Calculated properties

1. a single Mo adatom on Mo(110) with Al in a quarter of its top layer: r2SCAN+rVV10 (remark: the added element's arrangement is assumed) distance to the nearest Mo atom (at its lowest site) 2.39 Å, height above the clean surface's outermost atom (at its lowest site) 1.61 Å, Bader charge (at its lowest site) -0.31 e, magnitude of its Hirshfeld spin moment (at its lowest site) 0.00 μB